Simulation summary

C (space group Fd3̄m), B on a lattice site adjacent to Be on a lattice site, charge 0, spin 1/2, about Cs symmetry, nucleus: Be with 3 C at 1.60 to 1.68 Å and 1 B at 2.03 Å, part of the defect, 1.68 Å from the atom with the most spin by DD-PBE0 on HSE06 geometries (remark: probably depends on the cell's size) => ⁹Be Fermi contact parameter 2.39 MHz, dipolar hyperfine coupling constant T of ⁹Be (A∥ = a_iso + 2T) -3.28 MHz, ⁹Be quadrupole coupling constant 2.84 MHz, spin-up minus spin-down electron count in the atom's Voronoi cell 0.084 electrons
wurtzite GaN, Ga-site Be adjacent to a Ga vacancy, charge -2, spin 1, about C1 symmetry, nucleus: Be with 4 N at 1.76 to 1.82 Å, part of the defect, 1.76 Å from the atom with the most spin by r2SCAN on HSE06 geometries => ⁹Be Fermi contact parameter 2.57 MHz, dipolar hyperfine coupling constant T of ⁹Be (A∥ = a_iso + 2T) -0.56 MHz, ⁹Be quadrupole coupling constant 0.17 MHz, spin-up minus spin-down electron count in the atom's Voronoi cell -0.007 electrons